[r2SCAN+rVV10] tetragonal Hf0.5Zr0.5O2 in P42/nmc with Gd at 3.12% and Ga at 3.12% of the cation sites and O vacancies at 1.56% of the O sites for charge neutrality, relaxed lattice parameters and positions (zero stress), one Hf15Zr15GdGaO63 SQS, no configurational averaging: effective coordination number of Ga = 4.0, mean bond length of Ga = 1.876 Å, effective coordination number of O = 3.2, mean bond length of O = 2.133 Å
[optB88-vdW//PBE0-D3(BJ)] gas-phase reaction Ti(N(CH3)2)2Cl2 → Ti(CH3NCH2)Cl2 + HN(CH3)2 (remark: the same calculation in ωB97M-V missed its lab check on main-group barriers; the saddle lies below the separated products): activation enthalpy at 298 K (one step) = 151.6 kJ/mol
[r2SCAN+rVV10] Rh2/Ag(111), lowest total energy among the structures sampled, no cluster-surface reaction (remark: this method missed its lab check): binding energy per atom against isolated adatoms (positive if bound) = 0.68 eV, energy to detach one atom as an isolated adatom = 1.35 eV, energy per atom relative to the bulk metal = 2.33 eV, binding energy per atom against free atoms (positive if bound) = 3.46 eV
[DFT-PBEsol] Ru2Si (Pnma, #62), randomly distributed Si vacancies, 6.2 defects per 100 lattice sites, i.e. 19% of the Si sublattice (remark: many defects may have changed form on relaxing; a cell changed shape, which a film might not allow; not fully relaxed): typical distance from Si to the nearest Si = 3.16 Å, typical distance from Si to the nearest Ru = 2.38 Å, typical distance from Ru to the nearest Ru = 2.61 Å
[r2SCAN with HSE06 band edges] MgO (Fm-3m, #225), iron interstitial, at the chemical-potential limit giving the lowest formation energy, Δμ(Fe) = 0 eV (elemental reference) (remark: a lower state may be missing; an unsure finite-size correction; not checked against measurements): formation energy with Fermi level at valence band top (charge +3) = 0.26 eV
[ωB97M-V//ωB97X-D3(BJ)] Ge + SH⁻ dissociation channel of gaseous Ge(SH)⁻ (remark: not checked against measurements; an atom's spin-orbit lowering may be too small): dissociation energy at 0 K = 1.96 eV
[RPBE] Ti-doped Σ3 (111)[1-10] symmetric tilt grain boundary in bcc Mo, one solute per 0.69 nm² of boundary area (remark: only its sign in r2SCAN was checked against measurements): Rice-Wang change in the work of separation per solute atom (negative if embrittling) (solute at its most stable site on either fracture surface) = -0.21 eV
[ωB97M-V without VV10//ωB97X-D3(BJ)] gaseous (SiMe2OMe)2O, name: 1,3-dimethoxytetramethyldisiloxane: dipole moment = 0.59 D, mean static electronic polarizability = 19.4 Å³
[transition-state theory on rev-vdW-DF2//r2SCAN+rVV10] amorphous HfO2 with 6.7 OH per nm², tetrakis(dimethylamido)hafnium adsorbed on a full inhibitor layer of trimethoxy(phenyl)silane (bound by SiPh(OMe)3 + H* → SiC8H11O2* + CH4O; 2.5 per nm²), 1.19 nm² cell, gas at 10 Pa (remark: not checked against measurements; one patch of a glass that a learned potential made; with estimated vibrations): log10 of the equilibrium fractional coverage by the intact molecule, ignoring reactions (250 °C) = -9.3
[ωB97X-D3(BJ)] exchange reaction ReF6(g) + Si2H6(g) → ReHF5(g) + SiH3SiH2F(g): reaction entropy at 298 K and 1 bar = 39.0 J/(mol K), zero-point contribution to the reaction enthalpy = 5.3 kJ/mol
[r2SCAN-D4//ωB97X-D3(BJ)] gas-phase EI fragmentation SiOF(OH) + e⁻ → [SiO(OH)]⁺ + F + 2e⁻ (remark: not checked against measurements): thermochemical threshold energy at 0 K = 15.44 eV
[ωB97M-V//ωB97X-D3(BJ)] gas-phase formation of BBr2SiH3 and HBr from BBr3 and SiH4 by silylation: Eckart tunneling factor at the highest transition state (100 °C) = 1.4, Eckart tunneling factor at the highest transition state (200 °C) = 1.2, Eckart tunneling factor at the highest transition state (300 °C) = 1.1, Eckart tunneling factor at the highest transition state (400 °C) = 1.1